First-principles data

Crystal	Space group	System	Theory	Remark	Result
CuGa$_2$Te$_4$	I-42m	-	r²SCAN+rVV10	-	formation enthalpy -0.28 eV per atom
Ti$_4$Fe$_2$As$_3$(131) surface	Amm2	-	DFT (r2SCAN)	on the FeAs side of (131), next to Ti	kinetic barrier to dissociation of surface-bound H$_2$ with the r2SCAN meta-GGA 0.07 eV; energy of the H$_2$ dissociation transition state with the r2SCAN functional -0.33 eV
LaVO3	Pnma	(11-3) surface	r²SCAN+U+rVV10	-	valence band maximum below the vacuum level 4.10 eV
Li2ZnF4	P4122	(001) surface	DFT (r2SCAN)	-	surface formation energy 0.56 J/m²
CeNiC$_2$	Amm2	-	DFT (r2SCAN)	-	elastic modulus (E) 213 GPa
LiGdO$_2$	Pnma	-	DFT (r2SCAN)	-	equilibrium crystal shape (ECS) elongation 1.349; flatness of the Wulff construction 1; percentage of total facet area from the dominant form in the equilibrium morphology 36 %; ⟨γ⟩_Wulff 1.09 J/m²; ΔE$_f$ (5 nm particle) -2.957 eV per atom; particle sphericity from the Wulff construction 0.93
Ag$_{24}$S$_8$ClF$_7$(11-23) surface	R3	-	DFT (r2SCAN)	perhaps lowered by a distortion	surface formation energy 0.33 J/m²
Y6Te2S3	C2/m	-	DFT (r2SCAN)	-	magnetic moment per atom 0.00 μB per atom